Calculated properties

aqueous reaction with reactants H₂O₂ and SiH(SiH₃)₃ and products SiH(OOH)(SiH₃)₂ and SiH₄, undissociated species, c = 1 mol/L, pure H2O as implicit solvent only by PBE0-D3(BJ)/SMD//B3LYP-D4 (remark: checked against only a few measurements) → ΔG at 25 °C -23.1 kJ/mol
the aqueous reaction Si(OH)3(N(CH3)2) + H3PO4 → CH3(NHCH3) + Si(OH)3(OP(O)(OH)2), undissociated molecules at 1 mol/L in pure water, no explicit solvent by r2SCAN-D4/SMD//B3LYP-D4 (remark: checked against only a few measurements) → ΔG at 25 °C -58.1 kJ/mol
transformation of H₃PO₄ + SiF(OH)₂(OSiF₃) into SiF₃(OP(O)(OH)₂) + SiF(OH)₃ with H2O as the solvent, undissociated species, c = 1 mol/L, pure H2O as implicit solvent only by ωB97M-V/SMD//B3LYP-D4 (remark: checked against only a few measurements) → ΔG at 25 °C 20.1 kJ/mol, electronic reaction energy 21.8 kJ/mol
solution-phase process Si(CH₃)₃(OSi(OH)₃) + HCl → SiCl(CH₃)₃ + Si(OH)₄ (solvent: water), undissociated species, c = 1 mol/L, pure H2O as implicit solvent only by DLPNO-CCSD(T)/CBS//B3LYP-D4 plus ωB97M-V/SMD solvation (remark: checked against only a few measurements) → ΔG at 25 °C -8.4 kJ/mol
reaction producing Zn(OH)(OOH)(H₂O)₂ plus Zn(OH)₂(H₂O)₂ from Zn(OH)(OZn(OH)(H₂O)₂)(H₂O)₂ and H₂O₂ in aqueous medium, undissociated species, c = 1 mol/L, pure H2O as implicit solvent only by ωB97M-V/C-PCM//B3LYP-D4 (remark: checked against only a few measurements) → ΔG at 25 °C 76.6 kJ/mol
the aqueous reaction CH3C(O)OOH + Si(OH)(CH3)(SiH3)2 → CH3COOH + Si(OH)(CH3)(SiH3)(OSiH3), undissociated molecules at 1 mol/L in pure water, no explicit solvent by ωB97M-V/SMD//B3LYP-D4 (remark: checked against only a few measurements) → ΔG at 25 °C -538.2 kJ/mol, electronic reaction energy -545.9 kJ/mol
transformation of H₃PO₄ + SiCl(OSiH₃)₃ into SiCl(OSiH₃)₂(OP(O)(OH)₂) + SiH₃(OH) with H2O as the solvent, undissociated species, c = 1 mol/L, pure H2O as implicit solvent only by DLPNO-CCSD(T)/CBS//B3LYP-D4 plus ωB97M-V/SMD solvation (remark: checked against only a few measurements) → ΔG at 25 °C 22.6 kJ/mol
aqueous reaction with reactants H₂O and SnH₃(GeH₃) and products GeH₃(OH) and SnH₄, undissociated species, c = 1 mol/L, pure H2O as implicit solvent only by DLPNO-CCSD(T)/CBS//B3LYP-D4 plus ωB97M-V/SMD solvation (remark: checked against only a few measurements) → ΔG at 25 °C 24.6 kJ/mol
aqueous reaction with reactants HF and Si(OH)₂(NH₂)(OSiH₃) and products SiF(OH)₂(NH₂) and SiH₃(OH), undissociated species, c = 1 mol/L, pure H2O as implicit solvent only by PBE0-D3(BJ)/SMD//B3LYP-D4 (remark: checked against only a few measurements; the continuum hydrates HF too weakly) → ΔG at 25 °C -31.2 kJ/mol
reaction H₃PO₄ + Sb(OH)₂(OSb(OH)₂) → P(O)(OH)₂(OSb(OH)₂) + Sb(OH)₃ in water, undissociated species, c = 1 mol/L, pure H2O as implicit solvent only by DLPNO-CCSD(T)/CBS//B3LYP-D4 plus ωB97M-V/SMD solvation (remark: checked against only a few measurements) → ΔG at 25 °C -24.5 kJ/mol
aqueous reaction with reactants HF and Si(OH)(AsH₂)(SiH₃)₂ and products SiF(OH)(AsH₂)(SiH₃) and SiH₄, undissociated species, c = 1 mol/L, pure H2O as implicit solvent only by DLPNO-CCSD(T)/CBS//B3LYP-D4 plus ωB97M-V/SMD solvation (remark: checked against only a few measurements; the continuum hydrates HF too weakly) → ΔG at 25 °C -133.2 kJ/mol
H₃PO₄ + Si(OH)(OSiH₃)(NHSiH₃)₂ reaction leading to SiH₃(NH₂) + Si(OH)(OSiH₃)(NHSiH₃)(OP(O)(OH)₂) in an aqueous medium, undissociated species, c = 1 mol/L, pure H2O as implicit solvent only by DLPNO-CCSD(T)/CBS//B3LYP-D4 plus ωB97M-V/SMD solvation (remark: checked against only a few measurements) → ΔG at 25 °C -32.0 kJ/mol
aqueous reaction with reactants HF and SiH(OSiH₃)₃ and products SiF(OSiH₃)₃ and H₂, undissociated species, c = 1 mol/L, pure H2O as implicit solvent only by ωB97M-V/C-PCM//B3LYP-D4 (remark: checked against only a few measurements) → ΔG at 25 °C -123.5 kJ/mol
aqueous reaction with reactants HF and SiH(GeH₃)₂(SiH₃) and products SiHF(GeH₃)(SiH₃) and GeH₄, undissociated species, c = 1 mol/L, pure H2O as implicit solvent only by ωB97M-V/SMD//B3LYP-D4 (remark: checked against only a few measurements; the continuum hydrates HF too weakly) → ΔG at 25 °C -79.8 kJ/mol, electronic reaction energy -69.5 kJ/mol
aqueous reaction with reactants H₂O₂ and InCl₂(AsH₂)(H₂O) and products H₂O and InCl₂(OAsH₂)(H₂O), undissociated species, c = 1 mol/L, pure H2O as implicit solvent only by ωB97M-V/C-PCM//B3LYP-D4 (remark: checked against only a few measurements) → ΔG at 25 °C -243.9 kJ/mol
aqueous reaction with reactants HF and GeH(OH)₃ and products H₂ and GeF(OH)₃, undissociated species, c = 1 mol/L, pure H2O as implicit solvent only by ωB97M-V/C-PCM//B3LYP-D4 (remark: checked against only a few measurements) → ΔG at 25 °C -42.1 kJ/mol
the aqueous reaction SiF2(GeH3)2 + H2O → SiF2(OH)(GeH3) + GeH4, undissociated molecules at 1 mol/L in pure water, no explicit solvent by LC-ωPBE-D3(BJ)/SMD//B3LYP-D4 (remark: checked against only a few measurements) → ΔG at 25 °C -105.5 kJ/mol
the aqueous reaction SiH3F + H2O2 → H2O + SiH2F(OH), undissociated molecules at 1 mol/L in pure water, no explicit solvent by ωB97M-V/C-PCM//B3LYP-D4 (remark: checked against only a few measurements) → ΔG at 25 °C -440.9 kJ/mol
H₃PO₄ + Ga(OH)₂(NH₂)(H₂O) reaction leading to NH₃ + P(O)(OH)₂(OGa(OH)₂(H₂O)) in an aqueous medium, undissociated species, c = 1 mol/L, pure H2O as implicit solvent only by LC-ωPBE-D3(BJ)/SMD//B3LYP-D4 (remark: checked against only a few measurements) → ΔG at 25 °C 6.9 kJ/mol
aqueous reaction with reactants H₂O and GeH₂F(SiH₃) and products H₂ and GeHF(OH)(SiH₃), undissociated species, c = 1 mol/L, pure H2O as implicit solvent only by ωB97M-V/SMD//B3LYP-D4 (remark: checked against only a few measurements) → ΔG at 25 °C -20.1 kJ/mol, electronic reaction energy -5.7 kJ/mol
aqueous reaction with reactants H₂O and Ge(SiH₃)₂(OSiH₃)₂ and products Ge(OH)(SiH₃)(OSiH₃)₂ and SiH₄, undissociated species, c = 1 mol/L, pure H2O as implicit solvent only by PBE0-D3(BJ)/SMD//B3LYP-D4 (remark: checked against only a few measurements) → ΔG at 25 °C -25.9 kJ/mol
aqueous reaction with reactants Si(OH)₂(CH₃)(OSiH₃) and HF and products CH₄ and SiF(OH)₂(OSiH₃), undissociated species, c = 1 mol/L, pure H2O as implicit solvent only by r2SCAN-D4/SMD//B3LYP-D4 (remark: checked against only a few measurements; the continuum hydrates HF too weakly) → ΔG at 25 °C -138.4 kJ/mol
solution-phase process Si(NH₂)₃(N(CH₃)₂) + HF → CH₃(NHCH₃) + SiF(NH₂)₃ (solvent: water), undissociated species, c = 1 mol/L, pure H2O as implicit solvent only by ωB97M-V/SMD//B3LYP-D4 (remark: checked against only a few measurements; the continuum hydrates HF too weakly) → ΔG at 25 °C -114.5 kJ/mol, electronic reaction energy -106.5 kJ/mol
the aqueous reaction H2O2 + GaCl2(SbH2)(H2O) → H2O + GaCl2(OSbH2)(H2O), undissociated molecules at 1 mol/L in pure water, no explicit solvent by r2SCAN-D4/SMD//B3LYP-D4 (remark: checked against only a few measurements) → ΔG at 25 °C -336.7 kJ/mol